formula & symmetry & system & method & remark & result \\
\hline
(001)-oriented orthorhombic PbO$_2$ surface & Pnma & 8.5 Å thick & DFT-HSE06 & doubtful: it includes the strain energy of another functional's geometry & surface energy 0.8 J/m2 \\
(10$\bar{1}$1)-oriented rhombohedral Ti$_3$In$_2$ surface & R$\bar{3}$m & 7.8 Å thick & DFT-r2SCAN & - & density of states within about 0.2 eV of the Fermi level 0.650 states/eV per atom; spin polarisation near the Fermi level 9.75 %; largest spin moment on one atom 1.038 μB \\
V3NiO8 & C2 & neutral Ni-on-V antisite (site 1 of 2), 24-atom cell, from the pure elements & DFT-PBEsol & - & formation energy 5.8 eV \\
tetragonal TaCuAl$_6$ & P4/mmm & neutral Al-site vacancy (next to 8 Al and 4 Ta), supercell of 32 atoms & DFT-HSE06 & - & density of states within about 0.4 eV of the Fermi level 0.411 states/eV per atom \\
monoclinic Na$_4$LiRuO$_4$ & C2 & - & SevenNet-0 (machine-learned potential) & - & highest zone-centre vibration of the computed cell 532.1 cm⁻¹; energy of mixing from Li5RuO4 and Na5RuO4 in the C2/m structure 25.91 meV/atom \\
(101)-oriented tetragonal Ru$_2$CoAl$_2$ surface & I4/mmm & 9.0 Å thick & DFT-HSE06 & doubtful: it includes the strain energy of another functional's geometry & surface energy 2.6 J/m2 \\
triclinic Si$_4$As$_3$NO$_2$ & P1 & - & DFT-r2SCAN & - & formation energy -0.9 eV/atom \\
orthorhombic Ta$_4$Ru$_3$RhGa$_2$Al$_2$ & Imm2 & - & DFT-r2SCAN & - & density 12.11 g/cm³; mean distance to the nearest neighbour 2.583 Å; lattice constant a 4.429 Å; lattice constant b 10.69 Å; lattice constant c 7.666 Å; mean distance from Rh to its 11 nearest neighbours 2.764 Å \\